Calculated properties

crystalline MoTa in contact with Al2O3, with 2 O/nm² at the interface by r²SCAN (remark: a learned potential made the glass; this method failed its lab check) => effective work function of the metal on the dielectric 3.958 eV
HfGe2 (001) (Cmcm)/SiO2 (100) (I-42d) contact by r²SCAN+rVV10 with HSE06 band edges (remark: this method failed a lab check: a barrier's change between two metals on one substrate) => n-type barrier height 3.20 eV, p-type barrier height 4.63 eV